## Pt5SSe5Te4 in P3m1
PBE+D3(BJ) results
electronic density of states near the Fermi level (within about 0.4 eV): 0.327 states/eV per atom